α-cristobalite SiO2(101) with a single-silanol density of 4.9 nm⁻², reaction O-SnI3* + H2O → O-SnI2(OH)* + HI (co-reactant's ligand exchange; following O-H* + SnI4 → O-SnI3* + HI; the grafted Sn is bonded to one O of the surface), 1.63 nm² surface cell
functional: transition-state theory on r²SCAN+rVV10
remark: this method missed its lab check on barriers; the products lie above the transition state; the saddle may be that of another motion
log10 of the rate constant of crossing the barrier in s⁻¹ (from the adsorbed state, 300 °C): 2.6
log10 of the rate constant of crossing the barrier in s⁻¹ (from the adsorbed state, 400 °C): 3.9